With HSE06 (relaxed in HSE06), we obtain for the O-site N dopant in a-InGaZnO4 (3 K/ps quench) (at an O site with original In–O bond lengths of 2.06, 2.09 and 2.10 Å, EF at the CBM, referenced to ½N2 and ½O2) (remark: a learned potential made the glass; not checked against measurements, and a related check on crystals missed; one site in one model) a formation energy (charge +1) of 5.89 eV, a formation energy (charge 0) of 4.66 eV and a formation energy (charge -1) of 4.21 eV.

With rev-vdW-DF2, we obtain for atomic Al on Ru(10-15) (remark: this method missed its lab check) a formation energy (against Al(s)) of -1.88 eV.

Calculations on cyclo-C(CH2CH3)CH2CH2CHCH adsorbed on the Co/Si-terminated CoSi2(110) surface with r2SCAN+rVV10//rev-vdW-DF2 (remark: the same calculation in rev-vdW-DF2 missed its lab check) yield a formation energy (against CH4(g) and H2(g)) of 5.98 eV.

Calculations on Mo((CH3)3CNH2)(NH2) adsorbed on Mo/N-terminated β-Mo2N(001) with optB88-vdW//rev-vdW-DF2 (remark: the same calculation in rev-vdW-DF2 missed its lab check) yield a formation energy (against Mo(s), CH4(g), NH3(g) and H2(g)) of 1.29 eV.

With rev-vdW-DF2, we obtain for atomic hydrogen adsorbed on molybdenum (110) with oxygen preadsorbed at 11.4 atoms/nm² (slab cell with a surface area of 1.75 nm²) (remark: this method missed its lab check on clean surfaces; the layer has a lower arrangement that the search missed) a formation energy (against H2(g)) of -0.43 eV.

Calculations on the N_O defect in a-In-Ga-Zn-O with a cation ratio of In:Ga:Zn = 1:2:1 (O site, original bond lengths Zn–O 1.99 Å, In–O 2.16 and 2.23 Å, Ga–O 2.18 Å, EF at the CBM, referenced to ½N2 and ½O2) with HSE06 (remark: a learned potential made the glass; not checked against measurements, and a related check on crystals missed; one site in one model) yield a formation energy (charge +1) of 6.57 eV and a formation energy (charge -1) of 3.93 eV.

Calculations on OH/Rh(111) with 1.9 acac nm⁻² preadsorbed (1.57 nm² cell, acac: acetylacetonate) with rev-vdW-DF2 (remark: this method missed its lab check on clean surfaces) yield a formation energy (against H2O(g) and H2(g)) of -0.17 eV.

Calculations on the SiHN(CH3)2 adsorbate on a Ni/Si-terminated NiSi(010) slab (bulk axes b < a < c) with r2SCAN+rVV10//rev-vdW-DF2 (remark: the same calculation in rev-vdW-DF2 missed its lab check) yield a formation energy (against CH4(g), NH3(g), SiH4(g) and H2(g)) of -0.34 eV.

Calculations on Ta(N(CH3)2) adsorbed on N-terminated ε-TaN(10-11) with rev-vdW-DF2 (remark: this method missed its lab check) yield a formation energy (against Ta(s), CH4(g), NH3(g) and H2(g)) of 1.26 eV.

Calculations on SiI2OH* on the Si-terminated hexagonal MoSi2(10-11) surface with optB88-vdW//rev-vdW-DF2 (remark: the same calculation in rev-vdW-DF2 missed its lab check) yield a formation energy (against H2O(g), SiH4(g), HI(g) and H2(g)) of -3.64 eV.

Calculations on the N_O defect in a-In-Ga-Zn-O with a cation ratio of In:Ga:Zn = 4:1:1 (at an O site with original In–O bond lengths of 2.11, 2.11 and 2.11 Å, EF at the CBM, referenced to ½N2 and ½O2) with HISS (remark: a learned potential made the glass; not checked against measurements, and a related check on crystals missed; one site in one model; may include the glass's own relaxation) yield a formation energy (charge +1) of 6.38 eV and a formation energy (charge -1) of 4.00 eV.

With rev-vdW-DF2, we obtain for adsorbed CHNH on Co/Si-terminated CoSi(100) (remark: this method missed its lab check) a formation energy (against CH4(g), NH3(g) and H2(g)) of 1.17 eV.